Simulation summary

cubic GaAs (at a pressure of 1.5 GPa) was studied in PBEsol, where its Hill-averaged Poisson ratio equals 0.261, its longitudinal sound speed in the polycrystalline material equals 5.005 km s⁻¹, its polycrystalline shear wave velocity equals 2.848 km s⁻¹ and its Debye temperature (elastic) equals 335.1 K. Experimentally, GaAs (F-43m) at ambient pressure has a longitudinal speed of sound of 5.2 km/s (293 K) and a transverse speed of sound of 3.35 km/s (single crystal, 300 K, piezoelectrically active shear mode). Experimentally, GaAs (cubic, F-43m) at ambient pressure has a Debye temperature of 344 K. Experimentally, GaAs (sphalerite, F-43m) at ambient pressure has a Poisson's ratio of 0.29.